Compound & Space group & Case & Method & Average volume per atom [Å³/atom] \\
\hline
C30NNb6Zr30 & P2/m & no spin & r2SCAN & 14 \\
N3ScZr2 & P-3m1 & no spin & r2SCAN & 12 \\